Simulation summary

r2SCAN (VASP, relaxed, spin orbit: False) gives substitutional Sn on Si site 1 of plane 3, with 4 Si nearest neighbors, in sample 4 of an amorphous Hf0.50Si0.50 contact to Si an E_seg (bulk → site) of 0.00657 eV, an electron injection barrier shift of -0.0423 eV and a volume expansion caused by the dopant of 6.70 Å³. r2SCAN (VASP, relaxed, spin orbit: False) gives Sb for Ge in plane 3 (site 4, with 2 Ge and 2 Si as neighbours) at a contact of amorphous Ti0.33(Si,Ge)0.67 on Si0.5Ge0.5, sample 1 an E_seg (bulk → site) of -0.534 eV, an electron injection barrier shift of -0.841 eV and a volume expansion caused by the dopant of 7.58 Å³. a tunnelling model on r2SCAN (VASP, relaxed) predicts that Sn for Si in plane 2 (site 3, with 1 Ti and 4 Si as neighbours) at a contact of amorphous Ti0.62Si0.38 on Si, sample 1 has a log₁₀ of contact resistivity ρ_c in Ω-cm² of -9.22. r2SCAN gives the Cu Σ11(113) grain boundary with S substituted at the tight site a segregation energy normalized by the number of defects of -0.246 eV and an excess volume of 1.66 Å.